Calculated properties

HSE06 predicts that the (110) surface of MgZnTe2 in I-42d (6.7 Å film) has a surface formation energy of 0.33 J m-2.

rVV10 gives S₄Sb₆Te₅ in Cm a cell volume per atom of 30.3 A^3/atom.

N12 gives Al₂IrRu₃Ti₂ in P4/mmm a density of electronic states g(E) within roughly 0.4 eV on either side of the Fermi level of 0.352 states/eV per atom.

r2SCAN+D3(BJ) predicts that Sb_Se (site 8 of 9) in Pt₄SSe₉V in P3m1 (substitution level 1/27) (remark: doubtful: the cells may differ in a second way, such as a distortion that only some of them made, so their differences needn't come from the stated change) has a density of electronic states g(E) within roughly 0.4 eV on either side of the Fermi level of 0.282 states/eV per atom, a spin polarization around the Fermi energy of 36.12 %, a total spin magnetic moment of the cell of 4.115 Bohr magnetons and a maximum spin magnetic moment on a single atom of 1.623 Bohr magnetons.

GGA-PBEsol predicts that the CoRu₃(101̄0) surface in P6₃/mmc (4.6-Å-thick slab) has a density of electronic states g(E) within roughly 0.2 eV on either side of the Fermi level of 1.674 states/eV per atom.

HSE06 predicts that Mo₃Nb₂W in Cmmm has a calculated band-gap energy of 0.00 eV.

HISS+SOC predicts that As_Ga× (site 2 of 3) in Al₅As₈Ga₃ in Pm (simulation box of 64 atoms) has a calculated largest energy gap near the Fermi level of 0.966 eV and a calculated gap between the highest occupied and lowest unoccupied levels of 0.966 eV.

r²SCAN predicts that Nb_Cu in Cu₂OTi₄ in Fd3̄m (substitution level 1/8) has a density of electronic states g(E) within roughly 0.4 eV on either side of the Fermi level of 0.654 states/eV per atom, a spin polarization around the Fermi energy of -7.66 %, a total spin magnetic moment of the cell of 6.795 Bohr magnetons and a maximum spin magnetic moment on a single atom of 0.494 Bohr magnetons.

rev-vdW-DF2 predicts that Lu_Sc in K₂O₆RuSc in Fm3̄m (substitution level 1/4) has a density of electronic states g(E) within roughly 0.4 eV on either side of the Fermi level of 0.402 states/eV per atom.

r²SCAN gives BrClO₈Sb₄Y₂ in I4/mmm a formation energy of -2.24 eV atom⁻¹.

N12 predicts that AgBa₂LiP₂ in P6̄m2 has a calculated direct band gap of 0.751 eV.

HSE06 gives HfLaPt₂Sc in I4̄m2 a compression modulus of 113 GPa.

HSE06 predicts that V_Co× (11-fold site) in CaCo₆Sb₄ in P6̄m2 (33-atom cell, μi = μi(pure element)) (remark: doubtful: it includes the strain energy of another functional's geometry) has an E_form of 0.43 eV.

GGA-PBEsol gives V_B× in wurtzite BP (simulation box of 36 atoms) (remark: doubtful) a total spin magnetic moment of the cell of 0.259 Bohr magnetons and a maximum spin magnetic moment on a single atom of 0.043 Bohr magnetons.

HSE06+D3(BJ) predicts that Te_Se× (next to 2 Hf and 1 Ta) in HfSe₂TaTe₂ in P1̄ (simulation box of 24 atoms) has a density of electronic states g(E) within roughly 0.4 eV on either side of the Fermi level of 0.370 states/eV per atom.

GGA-PBEsol predicts that the AsCNbTi(112̄0) surface in P6̄m2 (8.1-Å-thick slab) has a density of electronic states g(E) within roughly 0.2 eV on either side of the Fermi level of 0.495 states/eV per atom.

GAM predicts that a thin film exposing the (110) face of AgPdSr₂ (approximately 13 Å thick, with Au on the outermost Ag sites) (remark: doubtful) has a density of electronic states g(E) within roughly 0.2 eV on either side of the Fermi level of 0.483 states/eV per atom.

HSE06 predicts that AgAtIn₂Po₃ in P1 has a calculated largest energy gap near the Fermi level of 0.386 eV and a calculated gap between the highest occupied and lowest unoccupied levels of 0.386 eV.

GGA-PBEsol gives the CsGaSe₂(100) surface in C2/c (10.5-Å-thick slab) an ionization potential of 4.84 eV.

PET-MAD-S 1.6 (machine-learned potential) gives Cs2Sr2STe2 in C2/m a formation energy of -1.68 eV atom⁻¹.

MS1 predicts that InScZn in P6̄2m (remark: doubtful: it includes the strain energy of another functional's geometry) has a formation energy of -0.42 eV atom⁻¹.

r²SCAN predicts that V_In× (12-fold site) in AuIn₅Sc in P4/mmm (simulation box of 28 atoms) has a density of electronic states g(E) within roughly 0.4 eV on either side of the Fermi level of 0.396 states/eV per atom.

r²SCAN predicts that Co_Ni (4-fold site) in CaGa₂La₂Ni₄ in C2/m (substitution level 1/12) has a density of electronic states g(E) within roughly 0.4 eV on either side of the Fermi level of 0.654 states/eV per atom.

GGA-PBEsol predicts that the Fe₅GaTi₄(101) surface in P4/mmm (8.6-Å-thick slab) has a magnetic moment of 0.32 μB/atom.